Computed values

PBEsol gives a neutral La-on-Y antisite (La_Y) (next to 12 Al, 2 La and 2 Y) in Al₈Y₃La (space group P4̄m2, #115) (24 atoms/cell) a near-Fermi-level density of states (DOS, window half-width ≈ 0.4 eV) of 0.528 states/eV per atom.
PBE predicts that Si₃P₄ (space group P6₃/m, #176) has a volume of 21.9 A^3/atom.
HSE06 gives a neutral Sb-on-S antisite in a sheet of GeSb2STe3 (28-atom cell) (remark: doubtful) a net spin magnetisation per cell of 0.988 μ_B.
PBE gives InHf₃N₄ (space group Pm3̄m, #221) (remark: doubtful) a near-Fermi-level density of states (DOS, window half-width ≈ 0.4 eV) of 0.345 states/eV per atom.